Computed values

orthorhombic YAlIn<sub>2</sub>N<sub>4</sub> (Pmm2) was studied in DFT-PBEsol, where its formation energy from the elements equals -0.58 eV/atom.
Within r2SCAN+D4, monoclinic ordered Sb<sub>2</sub>S<sub>1.5</sub>Te<sub>1.5</sub> (C2/m) (remark: doubtful: it includes the strain energy of another functional's geometry) is found to have a formation energy from the elements of -0.16 eV/atom.
monoclinic ordered BiSbSe<sub>1.5</sub>Te<sub>1.5</sub> (Cm) was studied in PBE+D3(BJ), where its formation energy from the elements equals -0.23 eV/atom.
orthorhombic CdPbS<sub>2</sub> (Pmmn) was studied in PET-MAD-S 1.6 (machine-learned potential), where its formation energy from the elements equals -0.71 eV/atom.
monoclinic ordered Ta<sub>1.5</sub>Nb<sub>0.5</sub>TiC<sub>3</sub> (C2) was studied in DFT-PBE, where its formation energy from the elements equals -0.78 eV/atom.
Within PBE+U, Ni3MnGeO7 (P63) is found to have a formation energy from the elements of -1.61 eV/atom.
orthorhombic TiTaCu<sub>6</sub> (Pmm2) was studied in DFT (LDA) (remark: doubtful: it includes the strain energy of another functional's geometry), where its formation energy from the elements equals -0.01 eV/atom.
CoNi2Pd (P3m1) was studied in DFT-PBEsol, where its formation energy from the elements equals 0.09 eV/atom.